Computed values

r2SCAN run on AlMgDy (space group #189), (30-31) surface finished: work function = 3.7 eV
r2SCAN run on ordered Zr0.25Ti0.75N (space group #65), (201) surface finished: work function = 2.5 eV